## amorphous 4:1:1 indium-gallium-zinc oxide, Ga atom (bonded to 5 O; 3.96 Å from the defect) at an O vacancy (charge +2; the missing O was bonded to 2 In and 2 Ga; nearest metals Ga at 2.2 Å, In at 2.3 Å, In at 2.5 Å, Ga at 2.8 Å and Zn at 3.3 Å)
LAK on r2SCAN geometries results
remark: such values missed their lab check; a learned potential made the glass; includes a lasting rearrangement of the glass
quadrupole coupling C_Q of ⁷¹Ga: -17.3 MHz

## gas-phase dissociation CHF=CH⁻ → C2H2 + F⁻, parent molecule: 2-fluorovinyl radical
ωB97M-V//ωB97X-D3(BJ) results
remark: not checked against measurements
dissociation energy at 0 K: 0.21 eV

## the gas-phase reaction Mo(N(CH3)2)4 + cyclo[CH2SiH2CH2SiH2] → Mo(CH2SiH2CH2SiH2N(CH3)2)(N(CH3)2)3, second reactant: a molecular model of a carbosilane ring of two Si; surface modeled: a low-k organosilicate
PW6B95-D3(BJ)//ωB97X-D3(BJ) results
remark: not checked against measurements
reaction enthalpy at 298 K: -58.3 kJ/mol

## Si2I6 in the solid state, molecular crystal, space group Pnma, 4 formula units per primitive cell
r2SCAN+rVV10//rev-vdW-DF2 results
remark: the same calculation in rev-vdW-DF2 missed its lab check on differences between like compounds
static sublimation energy (no vibrations): 107.3 kJ/mol
sublimation enthalpy at 298 K: 102.4 kJ/mol

## neutral Au atom interacting with a second neutral Au atom in vacuum, lowest electronic state found, the interaction energy over the bare nuclei's repulsion
scalar-relativistic r2SCAN results
remark: not checked against measurements
screening function (1.6 Å apart): 0.000428
screening function (1.8 Å apart): 0.000157
screening function (2 Å apart): 2.17e-05
screening function (2.2 Å apart): -4.01e-05
screening function (2.4 Å apart): -6.37e-05

## gas-phase reaction HfMe4 + H2S → HfMe3(SH) + CH4
ωB97M-V//PBE0-D3(BJ) results
remark: not checked against measurements; a structure keeps a stray imaginary mode
reaction enthalpy at 298 K: -137.9 kJ/mol
Gibbs energy of reaction at 298 K and 1 bar: -141 kJ/mol
Gibbs energy of reaction at 500 K and 1 bar: -142 kJ/mol
Gibbs energy of reaction at 700 K and 1 bar: -142 kJ/mol

## an O vacancy in amorphous In-Ga-Zn oxide (In:Ga:Zn = 4:2:3), 168-atom sample no. 2, Fermi level at the conduction band minimum, against ½O2
DD-PBE0 results
remark: a learned potential made the glass; not checked against measurements
lowest formation energy plus long-range migration barrier (charge +2): 3.85 eV

## antipolar orthorhombic Pbca ZrO2, stress-free
r2SCAN+rVV10 results
shortest edge of the pseudocubic cell: 5.032 Å
middle edge of the pseudocubic cell: 5.083 Å
longest edge of the pseudocubic cell: 5.260 Å